Calculated properties

formula & case & method & remark & result & measured \\
\hline
α-cristobalite SiO2(101) surface with 4.9 single silanol groups per nm² & Ta atom (in CH3Cl3Ta; bonded to C and 3 Cl, and to 2 O of the surface) of the adsorbed product of the step O-TaCl4* + AlMe3 → O-TaMeCl3* + AlMe2Cl (earlier: TaCl5 binds at O-H and loses Cl as HCl), at a coverage of 0.61/nm² & HSE06 ΔSCF on r2SCAN+rVV10 geometries & its lab check passed, but had no case like this; its calibration, in a metal, may not carry over; the product may have lower forms; less sure for a transition metal in a compound & Ta 4f7/2 XPS binding energy referred to the vacuum level of the surface before adsorption and calibrated to a single measured peak 32.85 eV & - \\
the aqueous cleavage of the Ge-Si bond of GeH(GeH3)2-SiH3 (a cluster model of SiGe) by HF2⁻ & 3 further explicit waters, etchant at 1 mol/L, an alternative to the lowest path found, direct path with no adduct & ωB97M-V/SMD//B3LYP-D4 & this method missed its lab check; ωB97M-V's barriers for Ge and SiGe are far above those from measured etch rates & Gibbs free energy of activation ΔG‡ at 25 °C for the greatest climb from the reactants or any previously reached minimum 185.4 kJ/mol & - \\
Mo_4/β-Si3N4(10-10), NH2 density 4.5 nm⁻², NH density 4.5 nm⁻² & unreacted with the surface & r2SCAN+rVV10 & this method missed its lab check; may include a change of the surface itself; rests on an intact structure that is metastable against reacting with the surface & energy of the heaped or upright form less the flat-lying form -0.19 eV & - \\
CsCl-type LiPb & - & r²SCAN & the lattice has imaginary phonons at 295 K in one or more functionals & a-axis length 3.5421 angstrom & a = 3.529 Å (CsCl (B2) type, powder, X-ray diffraction) \\